Computed values

With PBEsol, we obtain for the (10-10) surface of Ru2Ir2CuAl3 (R-3m) (3.6 Å film) a mean nearest-neighbour distance of 2.410 Å, a separation of the film's two opposite outermost atomic planes of 4.124 Å and a minimum interatomic distance of 2.337 Å.